crystal, space group, case, functional, remark, result
orthorhombic SiS2, Ibam, "Br substituting for S, 1 in 32", DFT (LDA), doubtful: it relaxed to a cell whose proportions differ from the given one's by over 8%, net spin moment of the cell 0.823 μB; largest spin moment on one atom 0.197 μB
Sr2IrNiO6, No. 87, "La_Sr center, 1-in-8 replacement", DFT-r2SCAN, doubtful, net spin moment of the cell 19 μB
In8P5As3, No. 156, "neutral Vac_In center (site 2 of 8), 48-atom host supercell", TASK, "doubtful: the moment doesn't fit the electron count, so bands are partly filled on this k-mesh", net spin moment of the cell 2.013 μB; largest spin moment on one atom 0.365 μB
Ga3AlP2As2, No. 6, "neutral Vac_Ga center (site 1 of 3), 32-atom host supercell", DFT-r2SCAN, "doubtful: the moment doesn't fit the electron count, so bands are partly filled on this k-mesh", net spin moment of the cell 1.889 μB; largest spin moment on one atom 0.294 μB
Li2HfCl6, -, "S substituting for Cl in a sheet, 1 in 24", DFT-r2SCAN, -, net spin moment of the cell 1 μB; largest spin moment on one atom 0.656 μB
cubic CaF2, -, "Ti_Ca center, 1-in-16 replacement", DFT-PBEsol, -, net spin moment of the cell 2 μB; largest spin moment on one atom 1.559 μB
K2ScTlI6, No. 146, "Te_I center (site 2 of 2), 1-in-24 replacement", r²SCAN+D3(BJ)-ATM, -, net spin moment of the cell 1 μB; largest spin moment on one atom 0.524 μB
Li2MnF5, No. 15, "neutral Vac_Li center, 32-atom host supercell", r²SCAN+rVV10, -, net spin moment of the cell 1 μB; largest spin moment on one atom 3.391 μB
In5GaP4As2, No. 156, "neutral As_i center, 36-atom host supercell", MS0, doubtful, net spin moment of the cell 0.333 μB; largest spin moment on one atom 0.054 μB
SnSi2N4, No. 9, "neutral Vac_Sn center, 28-atom host supercell", LAK, -, net spin moment of the cell 4 μB; largest spin moment on one atom 0.625 μB
YSnSe2O, No. 67, "Gd_Y center, 1-in-6 replacement", HISS, -, net spin moment of the cell 6.944 μB; largest spin moment on one atom 6.939 μB
titanite-type CaGe2O5, C2/c, "Ir substituting for Ca, 1 in 4", SCAN+rVV10, -, net spin moment of the cell 1 μB; largest spin moment on one atom 0.779 μB